First-principles data

Calculations on a surface Ru atom (bonded to 9 Ru, and to Cl and W of the adsorbate; 0.1 Å above the adsorbate-free surface's top heavy atom; one of 2 alike) beside the adsorbed product of the step WCl5 → WCl4* + Cl* on pristine Ru(0001) (at a coverage of 0.99/nm²) with RPBE ΔSCF on r²SCAN+rVV10 geometries (remark: its lab check passed, but had no case like this; the product may have lower forms) yield a Ru 3d5/2 core-level binding energy (CLBE, Fermi-level reference, aligned to one measured peak) of 279.71 eV and a ΔBE(Ru 3d5/2) vs. the substrate peak of -0.29 eV.